Simulation summary

- Ca4AuZn (P4/mmm), neutral Au vacancy, 24-atom cell, from the pure elements: TM (remark: doubtful: it includes the strain energy of another functional's geometry) formation energy 1.59 eV
- Yb$_{5}$Cu$_{2}$Cd (Fmmm), Lu replacing Yb (3-fold site), 1/20 substitution: SevenNet-l3i5 (machine-learned potential) substitution energy 0.24 eV
- WMo$_{5}$Ir$_{4}$Pt$_{2}$ (Pmm2), neutral Mo monovacancy (site 1 of 5), 48-atom cell, chemical potentials of the pure elements: r2SCAN+D3(BJ) formation energy 2.82 eV
- YCoGa (P-62m): DFT-HSE06 computed band gap 0.00 eV
- YNi$_{11}$Si (C2/m), neutral N interstitial, 26-atom cell, chemical potentials of the pure elements: PET-OMat-S (machine-learned potential) formation energy -0.18 eV
- Y$_{3}$Al$_{4}$Ge$_{2}$ (P31m), neutral Al-on-Ge antisite defect, 27-atom cell, chemical potentials of the pure elements: DFT-HSE06 (remark: doubtful: it includes the strain energy of another functional's geometry) formation energy 0.74 eV
- Ti$_{4}$Ir$_{7}$Ge$_{6}$ (Im-3m): DFT-HSE06 (remark: doubtful: the average over energy may be far from the value at the Fermi level itself, and can even change the other way) density of states within about 0.4 eV of the Fermi level 0.491 states/eV per atom
- LaPt$_{4}$Ni (P-31m), neutral La monovacancy (next to 6 Ni and 12 Pt), 36-atom cell, chemical potentials of the pure elements: SevenNet-0 (machine-learned potential) formation energy 5.80 eV
- LiRhSe$_{2}$ (P-3m1): DFT-PBEsol onset of strong absorption (10 per μm) 0.830 eV, reflectance at 589 nm 44.79 %, extinction coefficient at 589 nm 2.207, refractive index at 193 nm 1.775
- Zn₃SSeTe(100) (Imm2), film thickness 6.0 Å: DFT-HSE06 computed band gap 2.42 eV
- Y$_{3}$PdAg$_{2}$ (P4/mmm): optB88-vdW (remark: doubtful: it includes the strain energy of another functional's geometry) formation energy -0.56 eV per atom
- NbPd$_{6}$Au$_{2}$ (Immm): DFT-r2SCAN mean distance from Au to its 12 nearest neighbours 2.830 Å
- Mg2Cd2ZnS5 (Cm), (010) surface, 4.0 Å film: DFT-r2SCAN electron affinity 3.31 eV
- NbAu (P4/mmm), (110) surface, 8.0 Å film: mBEEF (remark: doubtful: it includes the strain energy of another functional's geometry) surface energy 1.79 J/m²
- NpPd$_{5}$Al$_{2}$ (Fmmm), neutral Pd monovacancy (12-fold site), 32-atom cell, chemical potentials of the pure elements: MS0 (remark: doubtful: it includes the strain energy of another functional's geometry) formation energy 1.36 eV
- Na$_{3}$GaF$_{6}$ (R-3), neutral F interstitial, 30-atom cell, chemical potentials of the pure elements: r2SCAN-L (remark: doubtful: it includes the strain energy of another functional's geometry) formation energy 0.55 eV
- CdGaAsS (R3m): PBEsol+D3(BJ) mean electron effective mass 0.04 electron masses
- Ga$_{2}$SSe$_{2}$(010) (Cm), slab thickness = 9.4 Å: DFT-r2SCAN electron affinity 3.72 eV
- BaMnP$_{2}$S$_{8}$ (P-3), Ti replacing P, 1/6 substitution: SOGGA (remark: doubtful: the moment doesn't fit the electron count, so bands are partly filled on this k-mesh) net spin moment of the cell 8.293 μB, largest spin moment on one atom 2.816 μB
- Ti2In (Cmcm), (010) surface, 14.4 Å film: DFT-r2SCAN surface energy 1.50 J/m²
- SnPS3 (R-3), sheet, 2 layers: HSEsol computed smallest direct gap 2.510 eV
- In2SeS, sheet: HISS computed widest gap near the Fermi level 2.801 eV, computed gap between filled and empty levels 2.801 eV
- Hf$_{3}$Pd$_{4}$Bi$_{2}$Sb$_{2}$ (Fmm2), neutral Pd monovacancy, 33-atom cell, chemical potentials of the pure elements: TM (remark: doubtful: it includes the strain energy of another functional's geometry) formation energy 1.93 eV
- VZn$_{2}$Ga (P4/mmm), neutral Ga monovacancy, 32-site supercell: DFT-HSE06 density of states within about 0.4 eV of the Fermi level 0.330 states/eV per atom
- LaRuPdSi$_{2}$ (I-4m2), Y replacing La, 1/9 substitution: r2SCAN+rVV10+SOC (remark: doubtful: it includes the strain energy of another functional's geometry) substitution energy -0.21 eV
- Y$_{2}$ScRh$_{3}$ (P4/mmm): DFT-r2SCAN volume 18.8 Å³ per atom
- In$_{6}$Al$_{2}$Sb$_{5}$PAs$_{2}$ (Imm2): DFT-r2SCAN mean distance from Sb to its 4 nearest neighbours 2.768 Å
- Pt$_{8}$Sn (I4/mmm): DFT-PBEsol lowest optical phonon at the zone centre (negative if imaginary) 84.81 cm⁻¹
- GdPt2In (P63/mmc), (10-10) surface, 11.8 Å film: DFT-PBEsol density of states within about 0.2 eV of the Fermi level 0.599 states/eV per atom, spin polarisation near the Fermi level -17.86 %, largest spin moment on one atom 6.997 μB
- HfTiV$_{2}$O$_{8}$ (Imm2): DFT-r2SCAN density of states within about 0.4 eV of the Fermi level 0.253 states/eV per atom, spin polarisation near the Fermi level 99.91 %, largest spin moment on one atom 1.156 μB
- Zr$_{5}$S$_{2}$ (P-1): GFN1-xTB (tight binding) density of states within about 0.4 eV of the Fermi level 2.977 states/eV per atom
- V$_{4}$W$_{3}$Mn (P4/mmm): DFT (LDA) density of states within about 0.2 eV of the Fermi level 0.588 states/eV per atom